Computed values

rVV10 predicts that C<sub>2</sub>INO (P-1) has a B<sub>0</sub> of 9 GPa.

r2SCAN predicts that GaAlAsSb (P3m1) has a single-crystal elastic constant C13 of 26.32 GPa, a single-crystal elastic constant C33 of 139.5 GPa, a single-crystal elastic constant C44 of 30.54 GPa, a Poisson's ratio (Hill) of 0.246, a hardness (Vickers, empirical estimate) of 5.799 GPa and a longitudinal wave speed c<sub>L</sub> in a polycrystal of 4.919 km s⁻¹.

r2SCAN gives hexagonal-diamond Ge (remark: doubtful: the gap is so narrow that the bands may be crossed or inverted) a computed bandgap of 0.10 eV.

MS0 predicts that Sc<sub>3</sub>Tl<sub>2</sub>InTe<sub>6</sub> (C2/m) has a formation energy from the elements of -0.95 eV per atom.

HSE06 gives Mg<sub>6</sub>AlGe (P4/mmm) a formation energy from the elements of -0.04 eV per atom.

Experimentally, BaO2 (I4/mmm) has a formation enthalpy of -151.9 kcal/mol, or -2.196 eV/atom (single crystal, 298 K). HSE06 predicts that BaO2 (I41/amd) (remark: doubtful: it includes the strain energy of another functional's geometry) has a formation energy from the elements of -0.49 eV per atom.

HSE06 gives Ru<sub>5</sub>Pt<sub>3</sub> (P-6m2) a computed bandgap of 0.00 eV.

In experiments on GaAs (zincblende, F-43m), the band gap is 1.4 eV. LDA gives GaAs (I4mm) a computed bandgap of 0.00 eV.

r2SCAN gives Y<sub>2</sub>NiCu (Amm2) (at the lattice parameters of La<sub>2</sub>NiCu) a density of states within about 0.2 eV of the Fermi energy of 0.769 states/eV per atom, a mean carrier speed at the Fermi energy of 3.668 10⁵ m/s, a direction-averaged ω<sub>p</sub> of 3.503 eV and a direction-averaged ρλ of 16.95 10⁻¹⁶ Ω m².

HSE06 predicts that La2Mn2O3S2 (I4/mmm) has a volume of 17.0 Å³ per atom.

HSE06 gives rock-salt ScS (Fm-3m) (-1.5% uniaxial strain along [001]) a lowest q = 0 optical phonon frequency ν<sub>opt</sub> (minus sign if imaginary) of 323.0 cm^-1.

PBEsol gives MgZnTe<sub>2</sub> (P-31m) (remark: doubtful: the cell and its end members may not have kept one structure) an enthalpy of mixing ΔH<sub>mix</sub> from the P63/mmc end members MgTe and ZnTe of 27.79 meV per atom.

rVV10 predicts that ZnAl<sub>2</sub>SnO<sub>6</sub> (P-3m1) has a single-crystal elastic constant C44 of 43.93 GPa and a Poisson's ratio (Hill) of 0.252.

PBEsol gives Hf<sub>3</sub>ZrC<sub>2</sub>N<sub>2</sub> (Pmm2) a formation energy from the elements of -1.50 eV per atom.

SevenNet-l3i5 (machine-learned potential) predicts that Mg<sub>3</sub>Hf<sub>2</sub> (R-3m) has a formation energy from the elements of 0.03 eV per atom.

PBEsol predicts that YSeCl (F-43m) has an arithmetic mean of the Voigt and Reuss shear moduli of 18.66 GPa, a polycrystalline Young's modulus (Hill) of 51.18 GPa, a single-crystal elastic constant C11 of 141.2 GPa, a single-crystal elastic constant C12 of 28.76 GPa and a single-crystal elastic constant C44 of 6.93 GPa.